Crystal & System & Method & Remark & Thermochemical reaction threshold ΔE(0 K) [eV] \\
\hline
ion-pair production in the gas phase (e + ZrClBr2 → ZrBr2⁺ + Cl⁻ + e) & - & PBE0-D3(BJ)//ωB97X-D3(BJ) & not checked against measurements & 8.79 \\
the gas-phase dissociative ionization e⁻ + MoO2(OMe)2 → MoO2(OMe) + OCH3⁺ (rearranged) + 2 e⁻ & - & PBE0-D3(BJ)//ωB97X-D3(BJ) & not checked against measurements & 11.38 \\
gas-phase ion-pair formation e⁻ + AlCl2(hfac) → AlCl(hfac)⁺ + Cl⁻ + e⁻ & hfac: hexafluoroacetylacetonato & B2GP-PLYP-D3(BJ)//ωB97X-D3(BJ) & not checked against measurements & 8.29 \\
gas-phase dissociative electron attachment e⁻ + HfCl3(NHtBu) → HfCl2(NHtBu) + Cl⁻ & - & B2GP-PLYP-D3(BJ)//ωB97X-D3(BJ) & not checked against measurements & 1.86 \\
gas-phase electron-impact dissociative ionization e + SiClI3 → SiClI2⁺ + I + 2e & - & ωB97M-V//ωB97X-D3(BJ) & not checked against measurements & 10.23 \\
gas-phase dissociative ionization e⁻ + AlMe2(CH2SiMe3) → AlMe(CH2SiMe3) + CH3⁺ + 2 e⁻ & - & r²SCAN-D4//ωB97X-D3(BJ) & not checked against measurements & 13.42 \\
gas-phase ion-pair formation e⁻ + HfMe → Hf⁺ + CH3⁻ + e⁻ & - & PBE0-D3(BJ)//ωB97X-D3(BJ) & not checked against measurements; an atom's spin-orbit lowering may be too small & 9.61 \\
gas-phase dissociative electron attachment e⁻ + SiMe2(NMe2) → SiMe(NMe2) + CH3⁻ & - & CCSD(T)//ωB97X-D3(BJ) & not checked against measurements & 1.93 \\
gas-phase dissociative electron attachment e⁻ + W(OMe) → W⁻ + OCH3 & - & CCSD(T)//ωB97X-D3(BJ) & not checked against measurements; includes a large, rough spin-orbit shift; a ground state's spin is unsure & 2.95 \\
reaction GeH2(GeH3)(g) + e⁻ → GeH2⁻(g) + GeH3(g) & - & B2GP-PLYP-D3(BJ)//ωB97X-D3(BJ) & not checked against measurements & 0.98 \\
dissociative attachment process e + CuCl(OH) → Cl⁻ + Cu(OH) in the gas phase & - & B2GP-PLYP-D3(BJ)//ωB97X-D3(BJ) & not checked against measurements; the double hybrid and the other functionals disagree & -1.16 \\
gas-phase ion-pair formation e⁻ + Mo(NtBu)Br2 → MoBr2⁻ + NtBu⁺ (rearranged) + e⁻ & - & ωB97M-V//ωB97X-D3(BJ) & not checked against measurements & 8.20 \\